Simulation summary

crystal & space group & system & theory & remark & result \\
\hline
Y3AlO6 & Cmc21 & substitutional F on the O site (F_{O}), site 8b, x/a = 0.16, y/b = 0.02, z/c = 0.27 & r²SCAN with HSE06 band edges & further charges may be stable & unpaired electrons (charge +1) 0.00; unpaired electrons (charge 0) 1 \\
Sc3Ni20B6 & Fm-3m & neutral Sc monovacancy (V_{Sc}), Wyckoff 4a, (x, y, z) = (0, 0, 0), Sc-rich chemical potentials & r2SCAN & - & unrelaxed formation energy 3.46 eV; change of net moment 0.0 μB \\
TiCoSi & Pnma & (001) surface, ending in Ti over Si & r2SCAN & - & outer atoms move out from slab middle (Ti) -0.26 Å \\
Zr5Sn3O & P63/mcm & neutral Zr monovacancy (V_{Zr}), 4d site at (1/3, 2/3, 0), Zr-rich limit & r2SCAN & - & unrelaxed formation energy 2.30 eV; change of net moment 0.0 μB \\
monoclinic HfO2 & P21/c & interstitial Ti & DD-RSH-CAM & - & transition level above valence band (-1/-2) 6.23 eV; transition level below conduction band (-1/-2) 0.64 eV \\
AgAuP3(001) surface & C2/m & outermost layer half a plane of Ag, subsurface P, from the bulk band edges & HSE06 & - & electron affinity 4.5 eV \\
CuCrSe2 & R3m & (11-20) surface, ending in CuCrSe2 over CuCrSe2 & r2SCAN & - & outer atoms move out from slab middle (Cu) -0.67 Å; outer atoms move out from slab middle (Cr) -0.34 Å; outer atoms move out from slab middle (Se) 0.09 Å \\
double perovskite bismuth nickel manganese oxide(10-1) surface & P21/c & outermost layer half a plane of O, subsurface half a plane of O, O, Bi2NiMn, O, 2 O, 2 O and O & r²SCAN+U & - & outer atoms move out from slab middle (O) -0.20 Å \\
Sr2ZnBiP & P21/m & (001) surface, ending in Sr over Bi, from the bulk band edges & r²SCAN+rVV10 & - & electron affinity 1.8 eV \\
C12H12CaN2O8 & P21/c & C monovacancy (V_{C}), atomic position 4e: 0.28, 0.58, 0.06 & r²SCAN+rVV10 with HSE06 band edges & - & transition level above valence band (+1/0) 0.40 eV; transition level below conduction band (+1/0) 3.49 eV; transition level above valence band (0/-1) 2.51 eV; transition level below conduction band (0/-1) 1.38 eV \\
SrS3 & P-421m & S vacancy, site 4e at 0.18 0.68 0.47 & r²SCAN with HSE06 band edges & further charges may be stable & emission width at 300 K (electron capture at charge +1) 0.31 eV \\
NbOI2 (niobium oxide diiodide) & C2 & (401) face, outermost layer I, subsurface I, NbO, I and NbO & r²SCAN+rVV10 & - & tensile surface stress averaged over directions 0.3 N/m \\